NaCl-type erbium phosphide, arsenic dissolved at low concentration by r²SCAN (remark: it replaces P) → enthalpy of solution at saturation 0.04 eV, volume difference relative to the pure host 3.3 Å³ per solute atom
FeB-type zirconium monosilicide, arsenic dissolved at low concentration by r²SCAN (remark: it replaces Si) → enthalpy of solution at saturation 0.86 eV, volume difference relative to the pure host 1.8 Å³ per solute atom
Cu3Ag (space group P4/mmm), tantalum dissolved at low concentration by r²SCAN (remark: it replaces Cu) → enthalpy of solution at saturation 1.05 eV, volume difference relative to the pure host 7.8 Å³ per solute atom
Ba2Nb5O9 (space group P4/mmm), cobalt dissolved at low concentration by r²SCAN (remark: it replaces Nb) → enthalpy of solution at saturation 1.41 eV, volume difference relative to the pure host -6.7 Å³ per solute atom, magnetic moment of the solute atom 1.7 μB
rock-salt yttrium arsenide, palladium dissolved at low concentration by r²SCAN (remark: it replaces As) → enthalpy of solution at saturation 0.67 eV, volume difference relative to the pure host -1.0 Å³ per solute atom
Mn6Ge2B (space group P-62m), selenium dissolved at low concentration by r²SCAN (remark: it replaces Ge) → enthalpy of solution at saturation 1.35 eV, volume difference relative to the pure host 0.5 Å³ per solute atom
MnFeGe (space group P-3m1), tantalum dissolved at low concentration by r²SCAN (remark: it replaces Mn) → enthalpy of solution at saturation 0.40 eV, volume difference relative to the pure host 6.4 Å³ per solute atom
TiCoSi (space group Pnma), dilute silicon-site boron (BSi) by r²SCAN → enthalpy of solution at saturation 0.99 eV, volume difference relative to the pure host -7.8 Å³ per solute atom
kagome Fe3Sn2 (space group R-3m), dilute Mn solute by r²SCAN (remark: it replaces Fe) → enthalpy of solution at saturation 0.00 eV, volume difference relative to the pure host 1.5 Å³ per solute atom, magnetic moment of the solute atom 3.2 μB
Y3NiIr2In3 (space group P-62m), copper dissolved at low concentration by r²SCAN (remark: it replaces Ir) → enthalpy of solution at saturation -0.17 eV, volume difference relative to the pure host 0.8 Å³ per solute atom
alpha-CoSn3, hafnium dissolved at low concentration by r²SCAN (remark: it replaces Sn) → enthalpy of solution at saturation 0.57 eV, volume difference relative to the pure host -7.1 Å³ per solute atom
Sc5S6 (space group C2/m), dilute Al solute by r²SCAN (remark: it replaces Sc) → enthalpy of solution at saturation 1.02 eV, volume difference relative to the pure host -3.5 Å³ per solute atom
NbPd2 (space group Immm), tin dissolved at low concentration by r²SCAN (remark: it replaces Pd) → enthalpy of solution at saturation 0.19 eV, volume difference relative to the pure host 6.2 Å³ per solute atom
ZrSi2 (space group Cmcm), dilute As solute by r²SCAN (remark: it replaces Si) → enthalpy of solution at saturation 0.75 eV, volume difference relative to the pure host 3.7 Å³ per solute atom
YCuAl (space group P-62m), manganese dissolved at low concentration by r²SCAN (remark: it replaces Al) → enthalpy of solution at saturation 0.14 eV, volume difference relative to the pure host 1.8 Å³ per solute atom, magnetic moment of the solute atom 4.0 μB
filled beta-Mn-type Mo3Pd2N, silicon dissolved at low concentration by r²SCAN (remark: it replaces Pd) → enthalpy of solution at saturation 0.35 eV, volume difference relative to the pure host -1.3 Å³ per solute atom
NaLuPd6O8 (space group Pm-3), dilute Ti solute by r²SCAN (remark: it replaces Lu) → enthalpy of solution at saturation 2.29 eV, volume difference relative to the pure host -2.0 Å³ per solute atom
ZrSiSe (space group P4/nmm), dilute B solute on Se's site by r²SCAN → enthalpy of solution at saturation 2.65 eV, volume difference relative to the pure host -7.2 Å³ per solute atom
Mn3Al10 (space group P63/mmc), dilute Si solute by r²SCAN (remark: it replaces Al) → enthalpy of solution at saturation 0.04 eV, volume difference relative to the pure host -5.7 Å³ per solute atom
CaBe2Ge2-type SrPd2Sb2, tellurium dissolved at low concentration by r²SCAN (remark: it replaces Sb) → enthalpy of solution at saturation 0.99 eV, volume difference relative to the pure host 4.9 Å³ per solute atom
Ti5Si3 (space group P63/mcm), dilute Bi solute by r²SCAN (remark: it replaces Si) → enthalpy of solution at saturation 0.88 eV, volume difference relative to the pure host 12.1 Å³ per solute atom
Cu2GeS3 (copper germanium sulfide) (space group Imm2), dilute sulfur-site boron (BS) by r²SCAN → enthalpy of solution at saturation 2.25 eV, volume difference relative to the pure host -12.1 Å³ per solute atom
Fe3Si (triiron silicide) (space group Fm-3m), dilute silicon-site boron (BSi) by r²SCAN → enthalpy of solution at saturation 1.93 eV, volume difference relative to the pure host -2.5 Å³ per solute atom, magnetic moment of the solute atom -0.1 μB
L10 MnIr (space group P4/mmm), dilute V solute by r²SCAN (remark: it replaces Mn) → enthalpy of solution at saturation 0.07 eV, volume difference relative to the pure host 0.8 Å³ per solute atom, magnetic moment of the solute atom 1.0 μB